{"compound": "Ba2GeTe2Se2", "space_group": "P21/m, no. 11", "method": "r²SCAN+rVV10", "K0 [GPa]": 30}
{"compound": "Zr3Au4Ga2", "space_group": "C2/m", "method": "r2SCAN", "K0 [GPa]": 141}
{"compound": "Mg6Ir7Al16", "space_group": "Fm-3m", "method": "r2SCAN", "K0 [GPa]": 140}
{"compound": "K2Hg3Ge2S8", "space_group": "Aea2", "method": "r²SCAN+rVV10", "K0 [GPa]": 24}
{"compound": "YCoS3", "space_group": "Pnma, no. 62", "method": "r2SCAN", "K0 [GPa]": 101}
{"compound": "Ca2Ag4InAl3", "space_group": "P-4m2, no. 115", "method": "r2SCAN", "K0 [GPa]": 66}
{"compound": "Ti3Fe2Ga3", "space_group": "P-62m, no. 189", "method": "r2SCAN", "K0 [GPa]": 117}
{"compound": "SbAs3Se6", "space_group": "P21/m, no. 11", "method": "r²SCAN+rVV10", "K0 [GPa]": 27}
{"compound": "LaMg3Zn3", "space_group": "P63/m, no. 176", "method": "r2SCAN", "K0 [GPa]": 45}
{"compound": "ZnMo2O4", "space_group": "Fd-3m, no. 227", "method": "r²SCAN+U", "K0 [GPa]": 170}
{"compound": "Ni3InSnS2", "space_group": "R-3m", "method": "r2SCAN", "K0 [GPa]": 80}
{"compound": "LaPd3B", "space_group": "P4mm, no. 99", "method": "r2SCAN", "K0 [GPa]": 142}
{"compound": "Mg2Rh3In", "space_group": "Cmmm", "method": "r2SCAN", "K0 [GPa]": 144}
{"compound": "ZnCoFe4O8", "space_group": "R3m, no. 160", "method": "r²SCAN+U", "K0 [GPa]": 186}
{"compound": "Pt2AuIn", "space_group": "P4/mmm, no. 123", "method": "r2SCAN", "K0 [GPa]": 191}
{"compound": "SrRhPd2B", "space_group": "P4/mmm, no. 123", "method": "r2SCAN", "K0 [GPa]": 133}
{"compound": "C14H28MnN6O4S2", "space_group": "P-1", "method": "r²SCAN+rVV10", "K0 [GPa]": 15}
{"compound": "AgMg4(AsO4)3", "space_group": "I-42d, no. 122", "method": "r2SCAN", "K0 [GPa]": 126}
{"compound": "Mg2Pt2Zn3", "space_group": "C2/m", "method": "r2SCAN", "K0 [GPa]": 119}
{"compound": "CaZrSb2", "space_group": "R-3m", "method": "r²SCAN+rVV10", "K0 [GPa]": 61}
{"compound": "NH4BAsO4F", "space_group": "Cc, no. 9", "method": "r²SCAN+rVV10", "K0 [GPa]": 42}
{"compound": "Sr2Mg3Rh2", "space_group": "C2/m, no. 12", "method": "r2SCAN", "K0 [GPa]": 47}
{"compound": "ZrSnS3", "space_group": "Pnma", "method": "r²SCAN+rVV10", "K0 [GPa]": 33}
{"compound": "HfZr5C4", "space_group": "C2/m, no. 12", "method": "r2SCAN", "K0 [GPa]": 164}